Calculated properties

Crystal  Space group  Method  Theoretical band gap [eV]
orthorhombic CuCeFrS3  Cmcm, #63  HSE  1.79
monoclinic PuCe2La3N6  C2/m, #12  HSE  0.00